According to DFT (PBEsol), C (Fd-3m) (+3% [001] uniaxial strain) has a lowest optical-branch frequency at the BZ center (negative for an imaginary mode) of 1259 cm-1, a mean high-frequency relative permittivity of 5.843, a directionally averaged long-wavelength refractive index of 2.417 and a n_e − n_o of 0.076. In experiments on unstrained C (diamond, Fd-3m), the electronic permittivity is 5.66 (square of refractive index) and the refractive index is 2.42 (at 514.5 nm). In experiments on unstrained C (graphite, P63/mmc), the size of the birefringence is 0.5 (single crystal).
At the DFT (PBE) level, beta-BiAsO4 (+2% biaxial strain in (001), no Poisson relaxation) shows an average nearest-neighbor distance of 1.869 angstrom, a minimum first-shell distance around Bi of 2.488 angstrom and a longest Bi bond length in the first coordination shell of 2.564 angstrom.
At the PBEsol+D3(BJ) level, Sn (Imma) shows a density of states within about 0.4 eV of the Fermi energy of 0.480 states/eV per atom.
According to DFT (r2SCAN), AlGa2N3 (P3m1) has a θ_D^el of 707.6 K.
According to r²SCAN+rVV10, Hf3ZrO8 (Pmm2) (+3% biaxial strain in the (010) plane) has an elastic strain energy of 16.60 meV atom⁻¹ and an average in-plane normal stress (+ tensile, − compressive) of 7.389 GPa.
According to revPBE, Mn6Mg2CN (P4/mmm) has a density of states within about 0.2 eV of the Fermi energy of 0.929 states/eV per atom, a spin polarisation in the vicinity of the Fermi level of -34.24 % and a maximum spin magnetic moment on a single atom of 2.133 μB.
According to DFT (PBEsol), TiCo2Ni (P4/mmm) has a V/N of 11 Å3/atom.
At the GLLB-SC level, BaTiO3 (Amm2) (-0.75% biaxial strain in the (010) plane) (remark: doubtful) shows a harmonic average of the effective mass of holes over crystal directions of 1.485 m0.
According to DFT (PBE), Pb3ZrTi2O9 (Pmm2) ((001) in-plane biaxial strain of +1.6%) has a lattice strain perpendicular to the (001) planes of -4.526 %.
According to SevenNet-0 (machine-learned potential), Ru2Pt2GeSi3 (Pm) has a formation energy per atom of -0.6 eV/atom.
At the GLLB-SC level, Sr2TiSnO6 (I4/m) shows an average electron effective mass of 0.68 m0.
At the rev-vdW-DF2 level, a sheet of NaSbSeTe (-1.2% uniaxial strain along a shortest lattice vector) shows an elastic strain energy of 0.781 meV atom⁻¹ and an in-plane uniaxial stress (+ tensile, − compressive) of -0.801 N/m.
At the SevenNet-l3i5 (machine-learned potential) level, Ti4PtSi3 (Pm) shows a formation energy per atom of -0.8 eV/atom.
According to hybrid DFT (HSE06), PbZnSeTe (R3m) has a calculated smallest valence-to-conduction band gap at the same k-point of 1.928 eV.
At the DFT (PBE) level, BaFe2P2O8 (P-1) (+0.8% [010] uniaxial strain) shows a net spin moment of 0.6 Bohr magnetons per atom.
At the GFN1-xTB (tight binding) level, In2PAs (P-4m2) (+2% biaxial strain in (110), no Poisson relaxation) shows a lowest optical-branch frequency at the BZ center (negative for an imaginary mode) of 45.65 cm-1.
According to hybrid DFT (HSE06), Li2VNbO6 (R3) (using the Li2TaNbO6 cell parameters) has a calculated E_gap of 3.9 eV.
According to SevenNet-l3i5 (machine-learned potential), ZnSe (Fm-3m) has a B_0 of 70 GPa. When ZnSe (F-43m) is measured, the bulk modulus is 61.8 GPa.
At the DFT (PBEsol) level, Rh (Fm-3m) shows an elastic stiffness coefficient c44 of 206.7 GPa, a Poisson's ratio (Voigt–Reuss–Hill average) of 0.254, a polycrystalline P-wave velocity of 6.419 km s⁻¹, a polycrystalline transverse sound velocity of 3.684 km s⁻¹ and a θ_D^el of 511.3 K. As measured, Rh (Fm-3m) has a C44 of 184 GPa (fcc, 300 K), a Poisson's ratio of 0.26 (fcc, 298 K, annealed), a longitudinal speed of sound of 6.194 km/s (298 K), a transverse speed of sound of 3.64 km/s and a Debye temperature of 480 K (fcc).
At the DFT (LDA) level, LaGaTe3 (P3m1) shows a harmonic average of the effective mass of holes over crystal directions of 0.507 m0.
According to MACE-MPA-0 (machine-learned potential), antifluorite Rh2P (remark: without LO-TO splitting) has a maximum zone-center phonon frequency (no LO-TO splitting) of 320 cm-1.
According to WC, SrMn2O4 (C2/c) has a net spin moment of 0.0 Bohr magnetons per atom.
According to MS2, RhPtCu2 (P4/mmm) (using the RhPtAl2 cell parameters) has a net spin moment of 0.3 Bohr magnetons per atom.
According to r²SCAN+rVV10, Ba2SnGeF8 (P4mm) has a formation energy per atom of -3.3 eV/atom.